α-cristobalite SiO<sub>2</sub>(101) surface with 4.9 single silanols/nm², etch step (*O)3Si(CF3) + HCl(g) → (*O)2SiCl(CF3) + *OH (HCl breaking the Si-O back bond), supercell cross-section 1.63 nm² by RPBE//r2SCAN+rVV10 (remark: r2SCAN+rVV10 missed its lab check on barriers) → activation energy from the adsorbed state 1.80 eV, ΔE‡ measured from the separated reactants 1.73 eV, E<sub>a</sub> (reverse) 1.05 eV
Si(111), with one H on each top Si atom, etch step (*Si)SiCl3 + H(g) → *Si• + SiHCl3(g) (H• breaking the last Si-Si back bond), 1.15 nm² cell by r2SCAN+rVV10 (remark: this method missed its lab check on barriers; no saddle was found; semilocal DFT tends to lower or remove radicals' barriers) → activation energy from the initial state 0.00 eV, highest overall barrier between any state and a later state, with the desorption step counted 0.29 eV